| Crystal | Symmetry | Method | Remark | Result |
|---|---|---|---|---|
| Pb5 Si7 | P3m1, trigonal | DFT (r2SCAN) | - | volume 28.2 Å³ per atom |
| As1 Bi3 Nb3 Ta1 | Pmm2, orthorhombic | PET-OMat-S (machine-learned potential) | - | lowest optical phonon at the zone centre (negative if imaginary) 40.39 cm⁻¹ |
| Ir1 P1 Te1 | P213, cubic | DFT (LDA) | - | theoretical smallest direct gap 1.512 eV |
| Ca1 Pb2 S5 Sn2 | Imm2, orthorhombic | vdW-DF3-opt1 | doubtful: it includes the strain energy of another functional's geometry | formation energy -0.96 eV per atom |